First-principles data

## Ba2 La1 Nb1 O7 (Fmm2), no spin
DFT-r2SCAN results
mean atomic volume: 15.5 Å³ per atom

## F5 K1 Te1 (Pnma)
DFT-r2SCAN results
density: 3.70 g/cm3
atomisation energy per atom: 3.65 eV/atom
lab value: F5 K1 Te1 (Pbcm): density = 3.547 g/cm³ (single crystal, 298 K, X-ray density)

## Ag3 Ba4 F11 (R3m)
r2SCAN+rVV10 results
mean atomic volume: 18.8 Å³ per atom

## Al1 H6 K2 Na1 (Fm3̄m)
DFT-r2SCAN results
calculated electronic band gap: 3.05 eV